Simulation summary

collision-limit rate theory on ωB97M-V//ωB97X-D3(BJ) gives the gas-phase conversion of Rh(OH)Cl2 to Rh(OH)2Cl via protonolysis by H2O with release of HCl (remark: this method missed its lab check on rates; no saddle was found, and the real rate may be far lower; a ground state's spin is unsure) a base-10 logarithm of an upper limit to the limiting high-pressure rate constant k∞ in cm³ molecule⁻¹ s⁻¹ at 100 °C of -15.5, a base-10 logarithm of an upper limit to the limiting high-pressure rate constant k∞ in cm³ molecule⁻¹ s⁻¹ at 200 °C of -14.3, a base-10 logarithm of an upper limit to the limiting high-pressure rate constant k∞ in cm³ molecule⁻¹ s⁻¹ at 300 °C of -13.4 and a base-10 logarithm of an upper limit to the limiting high-pressure rate constant k∞ in cm³ molecule⁻¹ s⁻¹ at 400 °C of -12.8.
collision-limit rate theory on PW6B95-D3(BJ)//ωB97X-D3(BJ) gives the gas-phase conversion of HfF4 to Hf(OOH)F3 via protonolysis by H2O2 with release of HF (remark: the same calculation in ωB97M-V missed its lab check on rates; no saddle was found, and the real rate may be far lower) a base-10 logarithm of an upper limit to the limiting high-pressure rate constant k∞ in cm³ molecule⁻¹ s⁻¹ at 100 °C of -13.5, a base-10 logarithm of an upper limit to the limiting high-pressure rate constant k∞ in cm³ molecule⁻¹ s⁻¹ at 200 °C of -12.6, a base-10 logarithm of an upper limit to the limiting high-pressure rate constant k∞ in cm³ molecule⁻¹ s⁻¹ at 300 °C of -12.0 and a base-10 logarithm of an upper limit to the limiting high-pressure rate constant k∞ in cm³ molecule⁻¹ s⁻¹ at 400 °C of -11.6.
collision-limit rate theory on PBE0-D3(BJ)//ωB97X-D3(BJ) predicts that the gas-phase protolysis Cu(hfac)(vtms) + N2H4 → Cu(NH2NH)(vtms) + Hhfac (Hhfac: hexafluoroacetylacetone (enol), hfac: hexafluoroacetylacetonate, vtms: vinyltrimethylsilane, SiC5H12) (remark: the same calculation in ωB97M-V missed its lab check on rates; no saddle was found, and the real rate may be far lower) has a base-10 logarithm of an upper limit to the limiting high-pressure rate constant k∞ in cm³ molecule⁻¹ s⁻¹ at 100 °C of -29.8, a base-10 logarithm of an upper limit to the limiting high-pressure rate constant k∞ in cm³ molecule⁻¹ s⁻¹ at 200 °C of -25.1, a base-10 logarithm of an upper limit to the limiting high-pressure rate constant k∞ in cm³ molecule⁻¹ s⁻¹ at 300 °C of -22.0 and a base-10 logarithm of an upper limit to the limiting high-pressure rate constant k∞ in cm³ molecule⁻¹ s⁻¹ at 400 °C of -19.9.
collision-limit rate theory on ωB97M-V//ωB97X-D3(BJ) predicts that the gas-phase conversion of HfH2Cl2 to HfH3Cl via protonolysis by H2 with release of HCl (remark: this method missed its lab check on rates; no saddle was found, and the real rate may be far lower) has a base-10 logarithm of an upper limit to the limiting high-pressure rate constant k∞ in cm³ molecule⁻¹ s⁻¹ at 100 °C of -37.0, a base-10 logarithm of an upper limit to the limiting high-pressure rate constant k∞ in cm³ molecule⁻¹ s⁻¹ at 200 °C of -30.9, a base-10 logarithm of an upper limit to the limiting high-pressure rate constant k∞ in cm³ molecule⁻¹ s⁻¹ at 300 °C of -26.9 and a base-10 logarithm of an upper limit to the limiting high-pressure rate constant k∞ in cm³ molecule⁻¹ s⁻¹ at 400 °C of -24.1.
collision theory for hard spheres 5 Å across predicts that the ligand-exchange pathway from Nb(CH3)F4 + Al(CH3)3 to Nb(CH3)2F3 + Al(CH3)2F in the gas phase (remark: not checked against measurements; no saddle was found, and the real rate may be far lower) has a base-10 logarithm of an upper limit to the limiting high-pressure rate constant k∞ in cm³ molecule⁻¹ s⁻¹ at 100 °C of -9.5, a base-10 logarithm of an upper limit to the limiting high-pressure rate constant k∞ in cm³ molecule⁻¹ s⁻¹ at 200 °C of -9.5, a base-10 logarithm of an upper limit to the limiting high-pressure rate constant k∞ in cm³ molecule⁻¹ s⁻¹ at 300 °C of -9.4 and a base-10 logarithm of an upper limit to the limiting high-pressure rate constant k∞ in cm³ molecule⁻¹ s⁻¹ at 400 °C of -9.4.
collision-limit rate theory on r2SCAN-D4//ωB97X-D3(BJ) predicts that the gas-phase ligand exchange CuCl + Ga(CH3)3 → Cu(CH3) + Ga(CH3)2Cl (remark: not checked against measurements; no saddle was found, and the real rate may be far lower; the pair may be trapped as a complex) has a base-10 logarithm of an upper limit to the limiting high-pressure rate constant k∞ in cm³ molecule⁻¹ s⁻¹ at 100 °C of -9.5, a base-10 logarithm of an upper limit to the limiting high-pressure rate constant k∞ in cm³ molecule⁻¹ s⁻¹ at 200 °C of -9.5, a base-10 logarithm of an upper limit to the limiting high-pressure rate constant k∞ in cm³ molecule⁻¹ s⁻¹ at 300 °C of -9.4 and a base-10 logarithm of an upper limit to the limiting high-pressure rate constant k∞ in cm³ molecule⁻¹ s⁻¹ at 400 °C of -9.4.
collision-limit rate theory on ωB97M-V//ωB97X-D3(BJ) gives the ligand-exchange pathway from ScCl3 + In(CH3)3 to Sc(CH3)Cl2 + In(CH3)2Cl in the gas phase (remark: not checked against measurements; no saddle was found, and the real rate may be far lower; the pair may be trapped as a complex) a base-10 logarithm of an upper limit to the limiting high-pressure rate constant k∞ in cm³ molecule⁻¹ s⁻¹ at 100 °C of -16.2, a base-10 logarithm of an upper limit to the limiting high-pressure rate constant k∞ in cm³ molecule⁻¹ s⁻¹ at 200 °C of -14.6, a base-10 logarithm of an upper limit to the limiting high-pressure rate constant k∞ in cm³ molecule⁻¹ s⁻¹ at 300 °C of -13.5 and a base-10 logarithm of an upper limit to the limiting high-pressure rate constant k∞ in cm³ molecule⁻¹ s⁻¹ at 400 °C of -12.7.
collision-limit rate theory on PBE0-D3(BJ)//ωB97X-D3(BJ) gives the gas-phase ligand exchange Ni(tmeda)Cl2 + Al(C2H5)3 → Ni(tmeda)(C2H5)Cl + Al(C2H5)2Cl (tmeda: tetramethylethylenediamine) (remark: not checked against measurements; no saddle was found, and the real rate may be far lower; a ground state's spin is unsure) a base-10 logarithm of an upper limit to the limiting high-pressure rate constant k∞ in cm³ molecule⁻¹ s⁻¹ at 100 °C of -12.6, a base-10 logarithm of an upper limit to the limiting high-pressure rate constant k∞ in cm³ molecule⁻¹ s⁻¹ at 200 °C of -11.8, a base-10 logarithm of an upper limit to the limiting high-pressure rate constant k∞ in cm³ molecule⁻¹ s⁻¹ at 300 °C of -11.3 and a base-10 logarithm of an upper limit to the limiting high-pressure rate constant k∞ in cm³ molecule⁻¹ s⁻¹ at 400 °C of -11.0.
collision-limit rate theory on ωB97M-V//ωB97X-D3(BJ) predicts that the gas-phase conversion of Ni(OH)Cl to Ni(OH)2 via protonolysis by H2O with release of HCl (remark: this method missed its lab check on rates; no saddle was found, and the real rate may be far lower) has a base-10 logarithm of an upper limit to the limiting high-pressure rate constant k∞ in cm³ molecule⁻¹ s⁻¹ at 100 °C of -20.3, a base-10 logarithm of an upper limit to the limiting high-pressure rate constant k∞ in cm³ molecule⁻¹ s⁻¹ at 200 °C of -18.1, a base-10 logarithm of an upper limit to the limiting high-pressure rate constant k∞ in cm³ molecule⁻¹ s⁻¹ at 300 °C of -16.6 and a base-10 logarithm of an upper limit to the limiting high-pressure rate constant k∞ in cm³ molecule⁻¹ s⁻¹ at 400 °C of -15.5.
collision-limit rate theory on r2SCAN-D4//ωB97X-D3(BJ) gives the gas-phase conversion of Sn(OH)Cl to Sn(OH)2 via protonolysis by H2O with release of HCl (remark: the same calculation in ωB97M-V missed its lab check on rates; no saddle was found, and the real rate may be far lower) a base-10 logarithm of an upper limit to the limiting high-pressure rate constant k∞ in cm³ molecule⁻¹ s⁻¹ at 100 °C of -18.7, a base-10 logarithm of an upper limit to the limiting high-pressure rate constant k∞ in cm³ molecule⁻¹ s⁻¹ at 200 °C of -16.8, a base-10 logarithm of an upper limit to the limiting high-pressure rate constant k∞ in cm³ molecule⁻¹ s⁻¹ at 300 °C of -15.5 and a base-10 logarithm of an upper limit to the limiting high-pressure rate constant k∞ in cm³ molecule⁻¹ s⁻¹ at 400 °C of -14.6.
collision theory for hard spheres 5 Å across gives the gas-phase insertion BCl3 + GeH2 → BCl2GeH2Cl (remark: not checked against measurements; no saddle was found, and the real rate may be far lower; may be far slower at low pressure; a second search found a slower path, over a saddle) a base-10 logarithm of an upper limit to the limiting high-pressure rate constant k∞ in cm³ molecule⁻¹ s⁻¹ at 100 °C of -9.5, a base-10 logarithm of an upper limit to the limiting high-pressure rate constant k∞ in cm³ molecule⁻¹ s⁻¹ at 200 °C of -9.4, a base-10 logarithm of an upper limit to the limiting high-pressure rate constant k∞ in cm³ molecule⁻¹ s⁻¹ at 300 °C of -9.4 and a base-10 logarithm of an upper limit to the limiting high-pressure rate constant k∞ in cm³ molecule⁻¹ s⁻¹ at 400 °C of -9.4.
collision-limit rate theory on PW6B95-D3(BJ)//ωB97X-D3(BJ) predicts that the gas-phase protolysis Rh(CH3O)Cl2 + CH3OH → Rh(CH3O)2Cl + HCl (remark: the same calculation in ωB97M-V missed its lab check on rates; no saddle was found, and the real rate may be far lower) has a base-10 logarithm of an upper limit to the limiting high-pressure rate constant k∞ in cm³ molecule⁻¹ s⁻¹ at 100 °C of -15.0, a base-10 logarithm of an upper limit to the limiting high-pressure rate constant k∞ in cm³ molecule⁻¹ s⁻¹ at 200 °C of -14.0, a base-10 logarithm of an upper limit to the limiting high-pressure rate constant k∞ in cm³ molecule⁻¹ s⁻¹ at 300 °C of -13.4 and a base-10 logarithm of an upper limit to the limiting high-pressure rate constant k∞ in cm³ molecule⁻¹ s⁻¹ at 400 °C of -12.9.
collision-limit rate theory on r2SCAN-D4//ωB97X-D3(BJ) gives the ligand-exchange pathway from WH3(O)F + AlH3 to WH4(O) + AlH2F in the gas phase (remark: not checked against measurements; no saddle was found, and the real rate may be far lower; the pair may be trapped as a complex) a base-10 logarithm of an upper limit to the limiting high-pressure rate constant k∞ in cm³ molecule⁻¹ s⁻¹ at 100 °C of -10.7, a base-10 logarithm of an upper limit to the limiting high-pressure rate constant k∞ in cm³ molecule⁻¹ s⁻¹ at 200 °C of -10.2, a base-10 logarithm of an upper limit to the limiting high-pressure rate constant k∞ in cm³ molecule⁻¹ s⁻¹ at 300 °C of -10.0 and a base-10 logarithm of an upper limit to the limiting high-pressure rate constant k∞ in cm³ molecule⁻¹ s⁻¹ at 400 °C of -9.8.
collision theory for hard spheres 5 Å across predicts that the gas-phase abstraction reaction of WBr5 with GeH3 to give WBr4 and GeH3Br (remark: not checked against measurements; no saddle was found, and the real rate may be far lower) has a base-10 logarithm of an upper limit to the limiting high-pressure rate constant k∞ in cm³ molecule⁻¹ s⁻¹ at 100 °C of -9.6, a base-10 logarithm of an upper limit to the limiting high-pressure rate constant k∞ in cm³ molecule⁻¹ s⁻¹ at 200 °C of -9.5, a base-10 logarithm of an upper limit to the limiting high-pressure rate constant k∞ in cm³ molecule⁻¹ s⁻¹ at 300 °C of -9.5 and a base-10 logarithm of an upper limit to the limiting high-pressure rate constant k∞ in cm³ molecule⁻¹ s⁻¹ at 400 °C of -9.4.
collision-limit rate theory on ωB97M-V//ωB97X-D3(BJ) gives the gas-phase protolysis Cu(dmap)2 + HCOOH → Cu(HCOO)(dmap) + Hdmap (Hdmap: 1-dimethylamino-2-propanol, dmap: 1-dimethylamino-2-propoxide) (remark: this method missed its lab check on rates; no saddle was found, and the real rate may be far lower) a base-10 logarithm of an upper limit to the limiting high-pressure rate constant k∞ in cm³ molecule⁻¹ s⁻¹ at 100 °C of -9.6, a base-10 logarithm of an upper limit to the limiting high-pressure rate constant k∞ in cm³ molecule⁻¹ s⁻¹ at 200 °C of -9.5, a base-10 logarithm of an upper limit to the limiting high-pressure rate constant k∞ in cm³ molecule⁻¹ s⁻¹ at 300 °C of -9.4 and a base-10 logarithm of an upper limit to the limiting high-pressure rate constant k∞ in cm³ molecule⁻¹ s⁻¹ at 400 °C of -9.4.
collision-limit rate theory on PW6B95-D3(BJ)//ωB97X-D3(BJ) gives the gas-phase protolysis ZrF4 + (CH3)3CNH2 → Zr((CH3)3CNH)F3 + HF (remark: the same calculation in ωB97M-V missed its lab check on rates; no saddle was found, and the real rate may be far lower) a base-10 logarithm of an upper limit to the limiting high-pressure rate constant k∞ in cm³ molecule⁻¹ s⁻¹ at 100 °C of -23.3, a base-10 logarithm of an upper limit to the limiting high-pressure rate constant k∞ in cm³ molecule⁻¹ s⁻¹ at 200 °C of -20.5, a base-10 logarithm of an upper limit to the limiting high-pressure rate constant k∞ in cm³ molecule⁻¹ s⁻¹ at 300 °C of -18.7 and a base-10 logarithm of an upper limit to the limiting high-pressure rate constant k∞ in cm³ molecule⁻¹ s⁻¹ at 400 °C of -17.5.
collision-limit rate theory on ωB97M-V//ωB97X-D3(BJ) gives the gas-phase reaction Zr(N(CH3)2)4 + Al(CH3)3 → Zr(N(CH3)2)3(CH3) + Al(N(CH3)2)(CH3)2 (remark: not checked against measurements; no saddle was found, and the real rate may be far lower; the pair may be trapped as a complex) a base-10 logarithm of an upper limit to the limiting high-pressure rate constant k∞ in cm³ molecule⁻¹ s⁻¹ at 100 °C of -10.4, a base-10 logarithm of an upper limit to the limiting high-pressure rate constant k∞ in cm³ molecule⁻¹ s⁻¹ at 200 °C of -10.2, a base-10 logarithm of an upper limit to the limiting high-pressure rate constant k∞ in cm³ molecule⁻¹ s⁻¹ at 300 °C of -10.0 and a base-10 logarithm of an upper limit to the limiting high-pressure rate constant k∞ in cm³ molecule⁻¹ s⁻¹ at 400 °C of -9.9.
collision-limit rate theory on PBE0-D3(BJ)//ωB97X-D3(BJ) gives the gas-phase ligand exchange MnCp2 + AlH3 → MnHCp + AlH2Cp (remark: not checked against measurements; no saddle was found, and the real rate may be far lower; a ground state's spin is unsure) a base-10 logarithm of an upper limit to the limiting high-pressure rate constant k∞ in cm³ molecule⁻¹ s⁻¹ at 100 °C of -11.2, a base-10 logarithm of an upper limit to the limiting high-pressure rate constant k∞ in cm³ molecule⁻¹ s⁻¹ at 200 °C of -10.5, a base-10 logarithm of an upper limit to the limiting high-pressure rate constant k∞ in cm³ molecule⁻¹ s⁻¹ at 300 °C of -10.0 and a base-10 logarithm of an upper limit to the limiting high-pressure rate constant k∞ in cm³ molecule⁻¹ s⁻¹ at 400 °C of -9.7.
collision-limit rate theory on ωB97M-V//ωB97X-D3(BJ) predicts that the gas-phase protolysis Mo(OH)3Cl + H2O → Mo(OH)4 + HCl (remark: this method missed its lab check on rates; no saddle was found, and the real rate may be far lower) has a base-10 logarithm of an upper limit to the limiting high-pressure rate constant k∞ in cm³ molecule⁻¹ s⁻¹ at 100 °C of -18.6, a base-10 logarithm of an upper limit to the limiting high-pressure rate constant k∞ in cm³ molecule⁻¹ s⁻¹ at 200 °C of -16.5, a base-10 logarithm of an upper limit to the limiting high-pressure rate constant k∞ in cm³ molecule⁻¹ s⁻¹ at 300 °C of -15.1 and a base-10 logarithm of an upper limit to the limiting high-pressure rate constant k∞ in cm³ molecule⁻¹ s⁻¹ at 400 °C of -14.1.
collision-limit rate theory on CCSD(T)//ωB97X-D3(BJ) predicts that the gas-phase conversion of Hf(NH2)3F to Hf(NH2)4 via protonolysis by NH3 with release of HF (remark: the same calculation in ωB97M-V missed its lab check on rates; no saddle was found, and the real rate may be far lower) has a base-10 logarithm of an upper limit to the limiting high-pressure rate constant k∞ in cm³ molecule⁻¹ s⁻¹ at 100 °C of -25.7, a base-10 logarithm of an upper limit to the limiting high-pressure rate constant k∞ in cm³ molecule⁻¹ s⁻¹ at 200 °C of -22.2, a base-10 logarithm of an upper limit to the limiting high-pressure rate constant k∞ in cm³ molecule⁻¹ s⁻¹ at 300 °C of -19.9 and a base-10 logarithm of an upper limit to the limiting high-pressure rate constant k∞ in cm³ molecule⁻¹ s⁻¹ at 400 °C of -18.2.
collision-limit rate theory on CCSD(T)//ωB97X-D3(BJ) gives the gas-phase conversion of Sn(CH3O)Cl to Sn(CH3O)2 via protonolysis by CH3OH with release of HCl (remark: the same calculation in ωB97M-V missed its lab check on rates; no saddle was found, and the real rate may be far lower) a base-10 logarithm of an upper limit to the limiting high-pressure rate constant k∞ in cm³ molecule⁻¹ s⁻¹ at 100 °C of -18.9, a base-10 logarithm of an upper limit to the limiting high-pressure rate constant k∞ in cm³ molecule⁻¹ s⁻¹ at 200 °C of -17.1, a base-10 logarithm of an upper limit to the limiting high-pressure rate constant k∞ in cm³ molecule⁻¹ s⁻¹ at 300 °C of -15.9 and a base-10 logarithm of an upper limit to the limiting high-pressure rate constant k∞ in cm³ molecule⁻¹ s⁻¹ at 400 °C of -15.0.
collision-limit rate theory on CCSD(T)//ωB97X-D3(BJ) gives the gas-phase conversion of ScCl3 to Sc(CH3O)Cl2 via protonolysis by CH3OH with release of HCl (remark: the same calculation in ωB97M-V missed its lab check on rates; no saddle was found, and the real rate may be far lower; the pair may be trapped as a complex) a base-10 logarithm of an upper limit to the limiting high-pressure rate constant k∞ in cm³ molecule⁻¹ s⁻¹ at 100 °C of -10.7, a base-10 logarithm of an upper limit to the limiting high-pressure rate constant k∞ in cm³ molecule⁻¹ s⁻¹ at 200 °C of -10.4, a base-10 logarithm of an upper limit to the limiting high-pressure rate constant k∞ in cm³ molecule⁻¹ s⁻¹ at 300 °C of -10.3 and a base-10 logarithm of an upper limit to the limiting high-pressure rate constant k∞ in cm³ molecule⁻¹ s⁻¹ at 400 °C of -10.2.
collision-limit rate theory on r2SCAN-D4//ωB97X-D3(BJ) gives the ligand-exchange pathway from Sc(CH3)2Cl + Al(CH3)3 to Sc(CH3)3 + Al(CH3)2Cl in the gas phase (remark: not checked against measurements; no saddle was found, and the real rate may be far lower; the pair may be trapped as a complex) a base-10 logarithm of an upper limit to the limiting high-pressure rate constant k∞ in cm³ molecule⁻¹ s⁻¹ at 100 °C of -18.2, a base-10 logarithm of an upper limit to the limiting high-pressure rate constant k∞ in cm³ molecule⁻¹ s⁻¹ at 200 °C of -16.2, a base-10 logarithm of an upper limit to the limiting high-pressure rate constant k∞ in cm³ molecule⁻¹ s⁻¹ at 300 °C of -14.8 and a base-10 logarithm of an upper limit to the limiting high-pressure rate constant k∞ in cm³ molecule⁻¹ s⁻¹ at 400 °C of -13.8.
collision-limit rate theory on ωB97M-V//ωB97X-D3(BJ) predicts that the ligand-exchange pathway from RuHCl(CO)3 + BH3 to RuH2(CO)3 + BH2Cl in the gas phase (remark: not checked against measurements; no saddle was found, and the real rate may be far lower; the pair may be trapped as a complex) has a base-10 logarithm of an upper limit to the limiting high-pressure rate constant k∞ in cm³ molecule⁻¹ s⁻¹ at 100 °C of -9.2, a base-10 logarithm of an upper limit to the limiting high-pressure rate constant k∞ in cm³ molecule⁻¹ s⁻¹ at 200 °C of -9.2, a base-10 logarithm of an upper limit to the limiting high-pressure rate constant k∞ in cm³ molecule⁻¹ s⁻¹ at 300 °C of -9.1 and a base-10 logarithm of an upper limit to the limiting high-pressure rate constant k∞ in cm³ molecule⁻¹ s⁻¹ at 400 °C of -9.1.
collision-limit rate theory on PW6B95-D3(BJ)//ωB97X-D3(BJ) predicts that the gas-phase conversion of GaF3 to Ga(CH3CH2O)F2 via protonolysis by CH3CH2OH with release of HF (remark: the same calculation in ωB97M-V missed its lab check on rates; no saddle was found, and the real rate may be far lower; the pair may be trapped as a complex) has a base-10 logarithm of an upper limit to the limiting high-pressure rate constant k∞ in cm³ molecule⁻¹ s⁻¹ at 100 °C of -12.0, a base-10 logarithm of an upper limit to the limiting high-pressure rate constant k∞ in cm³ molecule⁻¹ s⁻¹ at 200 °C of -11.6, a base-10 logarithm of an upper limit to the limiting high-pressure rate constant k∞ in cm³ molecule⁻¹ s⁻¹ at 300 °C of -11.3 and a base-10 logarithm of an upper limit to the limiting high-pressure rate constant k∞ in cm³ molecule⁻¹ s⁻¹ at 400 °C of -11.1.
collision-limit rate theory on CCSD(T)//ωB97X-D3(BJ) gives the gas-phase conversion of MoH3Cl2 to MoH4Cl via protonolysis by H2 with release of HCl (remark: the same calculation in ωB97M-V missed its lab check on rates; no saddle was found, and the real rate may be far lower) a base-10 logarithm of an upper limit to the limiting high-pressure rate constant k∞ in cm³ molecule⁻¹ s⁻¹ at 100 °C of -28.5, a base-10 logarithm of an upper limit to the limiting high-pressure rate constant k∞ in cm³ molecule⁻¹ s⁻¹ at 200 °C of -24.1, a base-10 logarithm of an upper limit to the limiting high-pressure rate constant k∞ in cm³ molecule⁻¹ s⁻¹ at 300 °C of -21.3 and a base-10 logarithm of an upper limit to the limiting high-pressure rate constant k∞ in cm³ molecule⁻¹ s⁻¹ at 400 °C of -19.3.